formula; space group; case; theory; remark; result; experimental value
InAlSe2; C2/c; electrons; HSE06 + spin-orbit coupling; -; "thermoelectric power (TEP) at room temperature with doping of 1e+18 per cubic centimetre -332 μV K⁻¹; thermoelectric power (TEP) at room temperature with doping of 1e+19 per cubic centimetre -152 μV K⁻¹; thermoelectric power (TEP) at room temperature with doping of 1e+20 per cubic centimetre -46 μV K⁻¹"; -
Ga2Te5; Cmc21; -; r2SCAN; -; "powder d_eff 204 pm/V; d_max for E(2ω) ∥ E(ω) 331 pm/V; Miller δ 0.118 pm/V"; -
potassium gold antimonide (K2AuSb); Cmcm, no. 63; -; HSE06; -; "electronic contribution to the dielectric constant 6.71; n 2.59; linear birefringence 0.670; below-gap reflectance 0.196; electronic polarizability volume 20.6 Å³ per formula unit"; -
aluminum chromium oxide (AlCrO3); R-3, no. 148; -; r2SCAN+U; without LO-TO splitting; maximum zone-center phonon frequency (no LO-TO splitting) 738 cm⁻¹; -
Sc5Sb4S; I4/mmm, no. 139; -; r2SCAN; without LO-TO splitting; maximum zone-center phonon frequency (no LO-TO splitting) 301 cm⁻¹; -
TiVO3; R-3; -; PBEsol+U; -; "frequency ω of the strongest infrared-active mode 566 cm⁻¹; integrated intensity of the strongest infrared absorption band 1941 km/mol; total infrared intensity 6416 km/mol; highest polar longitudinal optical phonon frequency 675 cm⁻¹"; -
TaSeO5; P1, no. 1; -; r2SCAN; signs depend on the cell's orientation; "EO coefficient r22 4.26 pm/V; EO coefficient r53 -2.48 pm/V; EO coefficient r51 2.45 pm/V; EO coefficient r11 -2.16 pm/V; EO coefficient r62 -2.01 pm/V; EO coefficient r43 1.72 pm/V"; -
silver gold indium oxide (AgAuIn2O4); P-6m2, no. 187; -; r2SCAN + spin-orbit coupling; The undoped crystal's own electrons and holes change the coefficient by 10 μV/K or more up to 10²⁰ per cm³ at 300 K, up to 10²¹ at 600 K and up to 10²¹ at 900 K, and the second set's often at heavier doping and lower temperature too. Those values hang on the overlap, and on giving electrons and holes the same relaxation time. r2SCAN can close a real gap. HSE06 gives these bands a gap of 0.59 eV; "300 K thermoelectric power (TEP) without doping 63 μV K⁻¹; 600 K thermoelectric power (TEP) without doping 35 μV K⁻¹; 900 K thermoelectric power (TEP) without doping 23 μV K⁻¹"; -
InAlSb2; R3m; -; r2SCAN and r2SCAN+rVV10; -; "electronic contribution to the dielectric constant 12.0; lattice contribution to the permittivity ε_latt 1.67; n 3.47; linear birefringence 0.012; below-gap reflectance 0.305; electronic polarizability volume 23.9 Å³ per formula unit"; -
Cd2SeS; I-42d, no. 122; -; r2SCAN+rVV10; -; "nearest-neighbour bond length d(Cd–S) 2.54 Å; nearest-neighbour bond length d(Cd–Se) 2.64 Å"; -
kesterite-type Ag2ZnGeS4; -; -; r2SCAN; -; heat of formation -0.5 eV/atom; Ag2ZnGeS4 (phase not stated): formation enthalpy -449.2 kJ/mol (298 K)
rubidium copper vanadium sulfide (Rb2CuVS4); Fddd, no. 70; hole transport; r2SCAN + spin-orbit coupling; The undoped crystal's own electrons and holes change the coefficient by 10 μV/K or more up to 10¹⁸ per cm³ at 900 K, and the second set's often at heavier doping and lower temperature too. Those values hang on the gap, and on giving electrons and holes the same relaxation time. r2SCAN usually makes a gap too narrow. HSE06 gives these bands a gap of 2.32 eV; "thermoelectric power (TEP) at 600 K with doping of 1e+18 per cubic centimetre 769 μV K⁻¹; thermoelectric power (TEP) at 600 K with doping of 1e+19 per cubic centimetre 570 μV K⁻¹; thermoelectric power (TEP) at 600 K with doping of 1e+20 per cubic centimetre 372 μV K⁻¹; thermoelectric power (TEP) at 600 K with doping of 1e+21 per cubic centimetre 177 μV K⁻¹"; -